First-principles data

trigonal RbLiGeF6 in P312 by TASK -> CBM effective mass 1.03 m_e
hexagonal NaBrF2 in P63/mmc by DFT-PBEsol -> CBM effective mass 0.81 m_e
tetragonal Sr2PtH4 in I4/mmm by DFT (LDA) -> CBM effective mass 0.37 m_e
tetragonal B4P2AsSb in P-4m2 by DFT-r2SCAN -> CBM effective mass 0.30 m_e
tetragonal ordered Li0.5Na0.5GaS2 in I-4 by DFT-PBEsol -> CBM effective mass 0.31 m_e
tetragonal silver zinc phosphate in I-4 by DFT-PBEsol -> CBM effective mass 0.41 m_e
tetragonal YZrTaO6 in P42nm by r2SCAN+rVV10 -> CBM effective mass 1.63 m_e
rhombohedral ordered Ga0.8Al0.2As0.2P0.8 in R3m by DFT-r2SCAN -> CBM effective mass 0.38 m_e
monoclinic BaPb2V6O18 in C2 by vdW-DF2 -> CBM effective mass 3.03 m_e
tetragonal NaTaN2 in I-42d by DFT-r2SCAN -> CBM effective mass 0.71 m_e
K3AlGa2O6 in C2/m by DFT-r2SCAN -> CBM effective mass 0.37 m_e
chalcopyrite lithium gallium telluride by r2SCAN+D3(BJ) -> CBM effective mass 0.51 m_e
BeZn2SeTe2 in P3m1 by GLLB-SC -> CBM effective mass 0.14 m_e
monoclinic ordered Sr0.5Ca0.5PbTe0.5Se0.5S in Pm by DFT-r2SCAN -> CBM effective mass 0.28 m_e
cubic ordered LiMg0.25Zn0.75As in P-43m by DFT-r2SCAN -> CBM effective mass 0.11 m_e
tetragonal NaK2Br3 in I4/mmm by DFT-r2SCAN -> CBM effective mass 0.38 m_e
tetragonal Ca4AsTe2Cl in I4/mmm by DFT-r2SCAN (remark: doubtful) -> CBM effective mass 0.38 m_e
monoclinic Y2SiC2N6 in C2/m by DFT-r2SCAN -> CBM effective mass 1.12 m_e
LuAlBr5Cl in P1 by rVV10 -> CBM effective mass 0.55 m_e
trigonal Na3IF2 in P-3m1 by DFT-HSE06 -> CBM effective mass 0.48 m_e
rhombohedral CdInAsS in R3m by DFT-HSE06 -> CBM effective mass 0.08 m_e
rhombohedral Ba4As2HBr in R-3m by DFT-r2SCAN -> CBM effective mass 0.63 m_e
rhombohedral Sn4PbSeTe4 in R3m by mTASK -> CBM effective mass 0.20 m_e
monoclinic Tl3TeCl in C2/m by DFT-PBEsol -> CBM effective mass 0.45 m_e
monoclinic ordered CuAl0.5Ga0.5I4 in C2 by BEEF-vdW -> CBM effective mass 0.80 m_e
triclinic ordered Ba0.5Ca0.5Se0.5S0.5 in P1 by DFT-HSE06 (remark: doubtful) -> CBM effective mass 0.41 m_e
trigonal TiSi3C4 in P3m1 by TM -> CBM effective mass 1.11 m_e
orthorhombic FrK3I4 in Cmmm by DFT-r2SCAN -> CBM effective mass 0.34 m_e
monoclinic lithium hexafluoroniobate in C2/m by TASK (remark: doubtful) -> CBM effective mass 8.88 m_e
tetragonal InSb2O4Br in P4/mmm by DFT-r2SCAN -> CBM effective mass 0.26 m_e
rhombohedral ordered SnS1.75Se0.25 in R3m by SCAN -> CBM effective mass 0.41 m_e
rhombohedral AlFBrI in R3m by BEEF-vdW -> CBM effective mass 0.96 m_e